Calculated properties

According to PBEsol + Boltzmann transport with a constant mean free path, orthorhombic Ba3Sn5 intermetallic (Cmcm) (at the r2SCAN equilibrium geometry, lattice constants ordered b < a < c) (remark: the same calculation in r2SCAN missed its lab check) has an apparent charge-carrier density from the modulus of the mean Hall constant at 295 K of 1.88 ×10²² cm⁻³ and a Hall mobility μ_H at 295 K per nanometer of mean free path of 0.847 cm2/V·s.
According to r2SCAN + Boltzmann transport with a constant mean free path, monoclinic Zr2Ni7 intermetallic (C2/m) (r2SCAN cell and atomic positions, with b > c > a) (remark: this method missed its lab check; the bands' parts of the mean Hall coefficient nearly cancel, so unequal scattering could change even its sign) has an apparent charge-carrier density from the modulus of the mean Hall constant at 295 K of 5.56 ×10²² cm⁻³ and a Hall mobility μ_H at 295 K per nanometer of mean free path of 0.858 cm2/V·s.
According to r2SCAN + Boltzmann transport with a constant mean free path, Ru2Si (Pnma) (r2SCAN structure, axes b < a < c) (remark: this method missed its lab check) has an apparent charge-carrier density from the modulus of the mean Hall constant at 295 K of 6.47 ×10²² cm⁻³ and a Hall mobility μ_H at 295 K per nanometer of mean free path of 0.778 cm2/V·s.
At the PBEsol + Boltzmann transport with a constant mean free path level, Ca5Hg3 (I4/mcm) (r2SCAN structure) (remark: the same calculation in r2SCAN missed its lab check) shows an apparent charge-carrier density from the modulus of the mean Hall constant at 295 K of 4.62 ×10²² cm⁻³ and a Hall mobility μ_H at 295 K per nanometer of mean free path of 0.600 cm2/V·s.
At the r2SCAN with spin–orbit coupling + Boltzmann transport with a constant mean free path level, orthorhombic TaRuTe4 (tantalum ruthenium telluride) (Pmn21) (r2SCAN-relaxed structure, a < b < c) (remark: the same calculation in r2SCAN missed its lab check; without dispersion, so weakly bound layers or chains may lie too far apart; so anisotropic that a polycrystal's value can lie far from the mean) shows an apparent charge-carrier density from the modulus of the mean Hall constant at 295 K of 0.397 ×10²² cm⁻³.
According to HSE06 + Boltzmann transport with a constant mean free path, γ-ZrNiH3 (r2SCAN cell and atomic positions, with b > c > a) (remark: the same calculation in r2SCAN missed its lab check) has an apparent charge-carrier density from the modulus of the mean Hall constant at 295 K of 29.2 ×10²² cm⁻³ and a Hall mobility μ_H at 295 K per nanometer of mean free path of 0.141 cm2/V·s.
At the LAK + Boltzmann transport with a constant mean free path level, hexagonal Y3Ni7B2 (yttrium nickel boride) (P63/mmc) (cell and coordinates from the r²SCAN meta-GGA) (remark: the same calculation in r2SCAN missed its lab check) shows an apparent charge-carrier density from the modulus of the mean Hall constant at 295 K of 1.38 ×10²² cm⁻³ and a Hall mobility μ_H at 295 K per nanometer of mean free path of 2.37 cm2/V·s.
According to LAK + Boltzmann transport with a constant mean free path, monoclinic SrHg2Sn2 intermetallic (C2/m) (r2SCAN-optimized geometry with lattice parameters b < c < a) (remark: the same calculation in r2SCAN missed its lab check) has an apparent charge-carrier density from the modulus of the mean Hall constant at 295 K of 3.11 ×10²² cm⁻³ and a Hall mobility μ_H at 295 K per nanometer of mean free path of 0.455 cm2/V·s.
According to HSE06 + Boltzmann transport with a constant mean free path, tetragonal Nb4CoSi (niobium cobalt silicide) (P4/mcc) (cell and coordinates from the r²SCAN meta-GGA) (remark: the same calculation in r2SCAN missed its lab check) has an apparent charge-carrier density from the modulus of the mean Hall constant at 295 K of 2.41 ×10²² cm⁻³ and a Hall mobility μ_H at 295 K per nanometer of mean free path of 1.49 cm2/V·s.
According to PBEsol + Boltzmann transport with a constant mean free path, LuAu2 (I4/mmm) (r2SCAN structure) (remark: the same calculation in r2SCAN missed its lab check) has an apparent charge-carrier density from the modulus of the mean Hall constant at 295 K of 13.1 ×10²² cm⁻³ and a Hall mobility μ_H at 295 K per nanometer of mean free path of 0.310 cm2/V·s.
According to LAK + Boltzmann transport with a constant mean free path, tetragonal SrNi2Sb2 (strontium nickel antimonide) (I4/mmm) (cell and coordinates from the r²SCAN meta-GGA) (remark: the same calculation in r2SCAN missed its lab check) has an apparent charge-carrier density from the modulus of the mean Hall constant at 295 K of 4.62 ×10²² cm⁻³ and a Hall mobility μ_H at 295 K per nanometer of mean free path of 0.936 cm2/V·s.
At the r2SCAN + Boltzmann transport with a constant mean free path level, half-Heusler MgPdSb (F-43m) (cell and coordinates from the r²SCAN meta-GGA) (remark: this method missed its lab check) shows an apparent charge-carrier density from the modulus of the mean Hall constant at 295 K of 2.63 ×10²² cm⁻³ and a Hall mobility μ_H at 295 K per nanometer of mean free path of 2.08 cm2/V·s.
At the LAK + Boltzmann transport with a constant mean free path level, hexagonal PbNb3S6 (lead niobium sulfide) (P63/mcm) (cell and coordinates from the r²SCAN meta-GGA) (remark: the same calculation in r2SCAN missed its lab check; so anisotropic that a polycrystal's value can lie far from the mean; numerically unsure, as it hardly conducts in one direction) shows an apparent charge-carrier density from the modulus of the mean Hall constant at 295 K of 0.564 ×10²² cm⁻³.
According to HSE06 + Boltzmann transport with a constant mean free path, LuTl3 (Pm-3m) (r2SCAN structure) (remark: the same calculation in r2SCAN missed its lab check) has an apparent charge-carrier density from the modulus of the mean Hall constant at 295 K of 23.9 ×10²² cm⁻³ and a Hall mobility μ_H at 295 K per nanometer of mean free path of 0.246 cm2/V·s.
At the PBEsol + Boltzmann transport with a constant mean free path level, Rb2Au3 (Immm) (r2SCAN structure, axes a < b < c) (remark: the same calculation in r2SCAN missed its lab check; so anisotropic that a polycrystal's value can lie far from the mean) shows an apparent charge-carrier density from the modulus of the mean Hall constant at 295 K of 1.60 ×10²² cm⁻³ and a Hall mobility μ_H at 295 K per nanometer of mean free path of 1.31 cm2/V·s.
At the LAK + Boltzmann transport with a constant mean free path level, tetragonal Ta5As4 (tantalum arsenide) (I4/m) (cell and coordinates from the r²SCAN meta-GGA) (remark: the same calculation in r2SCAN missed its lab check; so anisotropic that a polycrystal's value can lie far from the mean) shows an apparent charge-carrier density from the modulus of the mean Hall constant at 295 K of 0.762 ×10²² cm⁻³ and a Hall mobility μ_H at 295 K per nanometer of mean free path of 2.65 cm2/V·s.